DFT results

Task: estimate the PBEsol on HSE06 geometries result for Ir replacing Si (Ir<sub>Si</sub>) in quartz (silicon(IV) oxide) (space group P3<sub>2</sub>21, no. 154) (charge +2, spin 1/2, about C2 symmetry, nucleus: O with 1 Si at 1.74 Å and 1 Ir at 1.77 Å, 1.77 Å from the atom with the most spin, mean of 2 alike).
Answer: isotropic part of the ¹⁷O hyperfine tensor -3.44 MHz, uniaxial hyperfine constant b of the oxygen-17 nucleus (A∥ = a + 2b) -19.2 MHz, electric quadrupole interaction constant eQV_zz/h of O-17 -6.23 MHz and atomic spin population (Voronoi partitioning) 0.109 electrons

Q: What does HSE06 give for a F interstitial next to F replacing O (F<sub>i</sub>–F<sub>O</sub>) in bixbyite diindium trioxide (charge +1, spin 1/2, about C1 symmetry, nucleus: O with 4 In at 2.09 to 2.45 Å and 1 F at 2.39 Å, with the most spin)?
A: The isotropic part of the ¹⁷O hyperfine tensor is -29.8 MHz, the uniaxial hyperfine constant b of the oxygen-17 nucleus (A∥ = a + 2b) is -79.9 MHz, the electric quadrupole interaction constant eQV_zz/h of O-17 is -8.78 MHz, the EFG asymmetry (V<sub>xx</sub> − V<sub>yy</sub>)/V<sub>zz</sub> is 0.24, the atomic spin population (Voronoi partitioning) is 0.497 electrons and the s-orbital spin population in the atom's PAW sphere is 0.008 electrons.

Task: estimate the PBEsol on HSE06 geometries result for the O vacancy next to Si replacing Hf (V<sub>O</sub>–Si<sub>Hf</sub>) in monoclinic hafnium(IV) oxide (charge -1, spin 1/2, on the O site with 3 Hf at a mean 2.08 Å, about C1 symmetry, nucleus: O with 1 Si at 1.74 Å and 2 Hf at 2.09 to 2.13 Å, 1.74 Å from the atom with the most spin).
Answer: isotropic part of the ¹⁷O hyperfine tensor -6.64 MHz, uniaxial hyperfine constant b of the oxygen-17 nucleus (A∥ = a + 2b) -2.47 MHz and atomic spin population (Voronoi partitioning) 0.030 electrons

Task: estimate the r2SCAN on HSE06 geometries result for the Ga vacancy next to Si replacing Ga (V<sub>Ga</sub>–Si<sub>Ga</sub>) in β-gallium sesquioxide (charge -1, spin 1/2, on the Ga site with 4 O at a mean 1.84 Å and the Ga site with 4 O at a mean 1.84 Å, about Cs symmetry, nucleus: O with 3 Ga at 2.01 to 2.07 Å, with the most spin) (remark: this charge is never the stable one; in a test radical the isotropic part was over 25% off the all-electron value).
Answer: isotropic part of the ¹⁷O hyperfine tensor -96.1 MHz and uniaxial hyperfine constant b of the oxygen-17 nucleus (A∥ = a + 2b) -118 MHz

Q: What does HSE06 give for Ge replacing Al (Ge<sub>Al</sub>) in corundum (aluminum(III) oxide) (charge -2, spin 1/2, about C3 symmetry, nucleus: O with 3 Al at 1.78 to 1.86 Å, 2.73 Å from the atom with the most spin, mean of 3 alike) (remark: this charge is never the stable one)?
A: The isotropic part of the ¹⁷O hyperfine tensor is -34.0 MHz, the uniaxial hyperfine constant b of the oxygen-17 nucleus (A∥ = a + 2b) is -4.59 MHz, the electric quadrupole interaction constant eQV_zz/h of O-17 is 3.36 MHz, the EFG asymmetry (V<sub>xx</sub> − V<sub>yy</sub>)/V<sub>zz</sub> is 0.58, the atomic spin population (Voronoi partitioning) is 0.042 electrons and the s-orbital spin population in the atom's PAW sphere is 0.004 electrons.

Q: What does DD-PBE0 on HSE06 geometries give for La replacing Zr (La<sub>Zr</sub>) in hafnium zirconate (space group Pc, no. 7) (polar orthorhombic phase, Hf and Zr in alternate (001) planes, charge +1, spin 1, about C1 symmetry, nucleus: O with 1 O at 2.08 Å, 1 Hf at 2.09 Å, 1 Zr at 2.13 Å and 1 La at 2.31 Å, 5.24 Å from the atom with the most spin) (remark: a lower, rearranged state exists; the defect's images may have set the spin's place)?
A: The isotropic part of the ¹⁷O hyperfine tensor is -27.3 MHz, the uniaxial hyperfine constant b of the oxygen-17 nucleus (A∥ = a + 2b) is -42.9 MHz, the electric quadrupole interaction constant eQV_zz/h of O-17 is -8.82 MHz and the atomic spin population (Voronoi partitioning) is 0.523 electrons.

Q: What does PBEsol on HSE06 geometries give for N on O's site in wurtzite ZnO (space group P63mc) (charge 0, spin 1/2, about Cs symmetry, nucleus: O with 4 Zn at 1.97 to 1.99 Å, 3.16 Å from the atom with the most spin, mean of 2 alike) (remark: its structure isn't quite that of the measured centre)?
A: The isotropic part of the ¹⁷O hyperfine tensor is -5.04 MHz, the uniaxial hyperfine constant b of the oxygen-17 nucleus (A∥ = a + 2b) is -5.45 MHz, the electric quadrupole interaction constant eQV_zz/h of O-17 is -0.32 MHz and the atomic spin population (Voronoi partitioning) is 0.032 electrons.